Computed values

rev-vdW-DF2 run on CH2CH2OH adsorbed on Ir(111) precovered with hexafluoroacetylacetonate at 1.9 per nm², 1.61 nm² cell, hfac: hexafluoroacetylacetonate finished: q_ads (Bader) = 0.07 e, work-function difference between the surface with and without the adsorbate = -0.31 eV, top harmonic vibrational frequency of the adsorbed species = 3358 1/cm
rev-vdW-DF2 run on SiH2I adsorbed on Si-terminated HfSi(210) (axes b < c < a) (remark: some starts fell apart, so it may be short-lived) finished: q_ads (Bader) = -0.70 e, change in work function due to adsorption of one adsorbate per 1.07 nm² = 0.27 eV, top harmonic vibrational frequency of the adsorbed species = 2080 1/cm
r2SCAN+rVV10 run on NO adsorbed on bare Cu2O(111), coverage 0.81 per nm², intact (remark: distant slab atoms move, so it may depend on the cell's size; the surface is metastable, as it has a lower form) finished: adsorbate net charge from Bader analysis = -0.24 e, E_vac(after adsorption) − E_vac(before adsorption) = -0.05 eV, adsorbate magnetic moment, Hirshfeld spin analysis, magnitude = 0.87 μ_B
rev-vdW-DF2 run on CHOH adsorbed on CH3-precovered Ru(0001) with 5.9 CH3 per nm², 1.02 nm² cell (remark: an adsorbed state may be short-lived) finished: q_ads (Bader) = -0.41 e, work-function difference between the surface with and without the adsorbate = -0.07 eV, top harmonic vibrational frequency of the adsorbed species = 3517 1/cm
rev-vdW-DF2 run on SiH3Cl adsorbed on Si-terminated MnP-type RhSi(011) (axes b < a < c) precovered with 4.4 PF3 per nm², 1.58 nm² cell (remark: an adsorbed state may be short-lived) finished: q_ads (Bader) = 0.03 e, work-function difference between the surface with and without the adsorbate = -0.30 eV, top harmonic vibrational frequency of the adsorbed species = 2204 1/cm
rev-vdW-DF2 run on Al(C2H5)3 adsorbed on the N(CH3)2-precovered Al-terminated Al3Ti(110) surface (2.9 N(CH3)2/nm²), 1.4 nm² cell (remark: it may split as it lands) finished: q_ads (Bader) = -0.26 e, work-function difference between the surface with and without the adsorbate = 0.39 eV, top harmonic vibrational frequency of the adsorbed species = 3018 1/cm
rev-vdW-DF2 run on CH3COH adsorbed on Pt(111) finished: q_ads (Bader) = 0.34 e, change in work function due to adsorption of one adsorbate per 1.29 nm² = -0.64 eV, top harmonic vibrational frequency of the adsorbed species = 3034 1/cm
rev-vdW-DF2 run on MoO2I2 adsorbed on Mo(321) precovered with 10.8 H per nm², 1.11 nm² cell (remark: the layer rearranges into a higher form than its reference, and a lower one may exist; it may split as it lands) finished: q_ads (Bader) = -1.88 e, work-function difference between the surface with and without the adsorbate = -0.42 eV, top harmonic vibrational frequency of the adsorbed species = 520 1/cm
rev-vdW-DF2 run on OH adsorbed on Rh(211) precovered with 1.7 (Cp) per nm², 1.78 nm² cell (remark: the search may have missed a lower arrangement of the layer) finished: q_ads (Bader) = -0.45 e, work-function difference between the surface with and without the adsorbate = 0.03 eV, top harmonic vibrational frequency of the adsorbed species = 3600 1/cm
rev-vdW-DF2 run on Rh(C2H4)2 adsorbed on the Al(CH3)-precovered (4.0 nm⁻²), Al/Rh-terminated RhAl(110) surface, 1.01 nm² cell (remark: an adsorbed state may be short-lived) finished: q_ads (Bader) = -1.29 e, work-function difference between the surface with and without the adsorbate = -0.01 eV, top harmonic vibrational frequency of the adsorbed species = 3133 1/cm
r2SCAN+rVV10 run on SiH2(NEt2)2 adsorbed on bare hexagonal La2O3(0001), coverage 0.62 per nm², intact finished: adsorbate net charge from Bader analysis = 0.06 e, E_vac(after adsorption) − E_vac(before adsorption) = -0.14 eV
rev-vdW-DF2 run on Zr(CH3O)(MeCp) adsorbed on Al-terminated D023-ZrAl3(110) finished: q_ads (Bader) = 0.06 e, change in work function due to adsorption of one adsorbate per 1.47 nm² = -0.54 eV, top harmonic vibrational frequency of the adsorbed species = 3153 1/cm
rev-vdW-DF2 run on CH2C(CH)NH2 adsorbed on the Al/Cu-terminated (101) surface of θ-CuAl2 (remark: the surface itself rearranges) finished: q_ads (Bader) = -1.24 e, change in work function due to adsorption of one adsorbate per 1.41 nm² = -0.60 eV, top harmonic vibrational frequency of the adsorbed species = 3576 1/cm
rev-vdW-DF2 run on SiCl2I/NiSi(010) (Ni/Si-terminated, axis convention b < a < c) finished: q_ads (Bader) = -0.31 e, change in work function due to adsorption of one adsorbate per 1.16 nm² = -0.07 eV, top harmonic vibrational frequency of the adsorbed species = 524 1/cm
rev-vdW-DF2 run on Si2H6 adsorbed on CsCl-type RuSi(110), Ru/Si termination, F precoverage 12.3 nm⁻², 0.97 nm² cell (remark: the surface itself rearranges; the layer rearranges into a lower form than its reference; an adsorbed state may be short-lived; it may split as it lands; the layer has a lower arrangement that the search missed; may include a further rebuilding of the surface) finished: q_ads (Bader) = 0.09 e, work-function difference between the surface with and without the adsorbate = -0.42 eV, top harmonic vibrational frequency of the adsorbed species = 2192 1/cm
r2SCAN+rVV10 run on SiMe3Cl adsorbed on hydroxylated monoclinic ZrO2(-111), with 2.3 terminal OH, 2.3 bridging OH and 2.3 H2O per nm², coverage 0.75 per nm², intact (remark: at best metastable, as a reacted form is lower in r2SCAN+rVV10) finished: adsorbate net charge from Bader analysis = 0.03 e, E_vac(after adsorption) − E_vac(before adsorption) = -0.60 eV
rev-vdW-DF2 run on Cu(CH3CH(CH2)CH3) adsorbed on Al/Cu-terminated η2-CuAl(001) (axes b < c < a) finished: q_ads (Bader) = -1.01 e, change in work function due to adsorption of one adsorbate per 1.23 nm² = -0.15 eV, top harmonic vibrational frequency of the adsorbed species = 2998 1/cm
rev-vdW-DF2 run on SiH3CH3 on Si-terminated PtSi(011) (cell axes b < a < c) pre-covered with 6.3 Cl/nm², 1.58 nm² cell (remark: the surface itself rearranges) finished: q_ads (Bader) = 0.00 e, work-function difference between the surface with and without the adsorbate = -0.06 eV, top harmonic vibrational frequency of the adsorbed species = 3026 1/cm
rev-vdW-DF2 run on CH adsorbate on the silicon-terminated (110) face of Mo3Si already covered by 17.7 additional silicon atoms per square nanometer, 1.35 nm² cell (remark: the surface itself rearranges; an adsorbed state may be short-lived; the search may have missed a lower arrangement of the layer) finished: q_ads (Bader) = -1.88 e, work-function difference between the surface with and without the adsorbate = -0.10 eV, top harmonic vibrational frequency of the adsorbed species = 2998 1/cm
rev-vdW-DF2 run on SiCl4 on Si-terminated CoSi2(111) with 5.4 Co atoms per nm² preadsorbed, 1.12 nm² cell finished: q_ads (Bader) = -0.10 e, work-function difference between the surface with and without the adsorbate = -0.75 eV, top harmonic vibrational frequency of the adsorbed species = 576 1/cm
r2SCAN+rVV10 run on ZrCl4 on GaAs(100)-(2×2) capped by As-S mixed dimers, coverage 0.78 per nm², intact finished: adsorbate net charge from Bader analysis = -0.08 e, E_vac(after adsorption) − E_vac(before adsorption) = 0.29 eV
r2SCAN+rVV10 run on ZrCl4 adsorbed on bare Nb(110), coverage 0.81 per nm², intact (remark: partly dissociated, with a bond stretched by over 18%) finished: adsorbate net charge from Bader analysis = -1.75 e, ΔΦ_ads = -0.56 eV
rev-vdW-DF2 run on SiHCl2 adsorbed on Si-terminated TaSi2(10-12) precovered with 9.2 Cl per nm², 1.53 nm² cell (remark: the surface itself rearranges; the layer rearranges into a higher form than its reference, and a lower one may exist; an adsorbed state may be short-lived; the layer has a lower arrangement that the search missed; may include a further rebuilding of the surface; the layer is metastable) finished: q_ads (Bader) = 0.06 e, work-function difference between the surface with and without the adsorbate = 0.00 eV, top harmonic vibrational frequency of the adsorbed species = 2202 1/cm
rev-vdW-DF2 run on SiH2I2/CoSi(100) (Co/Si termination, Cp precoverage 1.9 nm⁻²), 1.56 nm² cell (remark: it may split as it lands) finished: q_ads (Bader) = -0.22 e, work-function difference between the surface with and without the adsorbate = 0.26 eV, top harmonic vibrational frequency of the adsorbed species = 2093 1/cm
r2SCAN+rVV10 run on SiMe3(NMe2) adsorbed on AlN(10-10), with one OH on each top Al and one H on each top N, coverage 1.08 per nm², intact (remark: the surface is metastable, as it has a lower form) finished: adsorbate net charge from Bader analysis = 0.04 e, E_vac(after adsorption) − E_vac(before adsorption) = -0.44 eV
rev-vdW-DF2 run on atomic H adsorbed on Al-terminated RuAl(100) precovered with 1.9 chd per nm², 1.61 nm² cell, chd: 1,3-cyclohexadiene (remark: the program warned about an electronic state) finished: q_ads (Bader) = -0.39 e, work-function difference between the surface with and without the adsorbate = -0.03 eV, top harmonic vibrational frequency of the adsorbed species = 1749 1/cm
rev-vdW-DF2 run on C2_ad on the CoAl(110) facet terminated by both Al and Co in the presence of 14.3 preadsorbed aluminum atoms per nm², 0.91 nm² cell (remark: an adsorbed state may be short-lived) finished: q_ads (Bader) = -1.96 e, work-function difference between the surface with and without the adsorbate = 0.04 eV, top harmonic vibrational frequency of the adsorbed species = 1772 1/cm
r2SCAN+rVV10 run on acetic acid adsorbed on GaN(0001), with three Cl for every four top Ga atoms, coverage 0.95 per nm², intact (remark: the slab has an unscreened polarization field; a bond of the surface opens) finished: adsorbate net charge from Bader analysis = 0.03 e, E_vac(after adsorption) − E_vac(before adsorption) = -0.23 eV
r2SCAN+rVV10 run on RuCp2 adsorbed on fluorinated α-Al2O3(1-102), with 8.2 terminal F and 8.2 bridging F per nm², coverage 0.82 per nm², intact (remark: the clean slab may have lower forms; the surface is metastable, as it has a lower form; a bond of the surface opens) finished: adsorbate net charge from Bader analysis = 0.27 e, E_vac(after adsorption) − E_vac(before adsorption) = -3.06 eV
r2SCAN+rVV10 run on adsorbed O2 on bare Cu(110), coverage 0.93 per nm², intact (remark: at best metastable, as a reacted form is lower in r2SCAN+rVV10) finished: adsorbate net charge from Bader analysis = -1.23 e, ΔΦ_ads = 0.34 eV, adsorbate magnetic moment, Hirshfeld spin analysis, magnitude = 0.00 μ_B
rev-vdW-DF2 run on WCl6* on Si-terminated tetragonal WSi2(112) with I* preadsorbed at 4.8 nm⁻², 1.24 nm² cell (remark: the layer rearranges into a higher form than its reference, and a lower one may exist) finished: q_ads (Bader) = -0.39 e, work-function difference between the surface with and without the adsorbate = 0.48 eV, top harmonic vibrational frequency of the adsorbed species = 375 1/cm
rev-vdW-DF2 run on Al(CH3CH(CH2)CH3)3 adsorbed on Al/Ni-terminated NiAl(110) precovered with 1.2 acac per nm², 1.64 nm² cell, acac: acetylacetonate finished: q_ads (Bader) = -0.22 e, work-function difference between the surface with and without the adsorbate = 0.26 eV, top harmonic vibrational frequency of the adsorbed species = 3006 1/cm